First-principles data

Formula	Symmetry	Case	Theory	Result
C15H12N6O3Zn	P-1	-	r2SCAN+rVV10	geometric thickness of one layer (without vdW radii) 6.31 angstrom; interlayer distance in the bulk crystal 5.61 angstrom; shortest distance between atoms in adjacent layers 1.73 angstrom
TaS2	R3m	layer: kind 2 of 2	r2SCAN+rVV10	geometric thickness of one layer (without vdW radii) 3.11 angstrom; monolayer strain on release from the crystal -0.4 %; interlayer distance in the bulk crystal 6.00 angstrom; shortest distance between atoms in adjacent layers 3.49 angstrom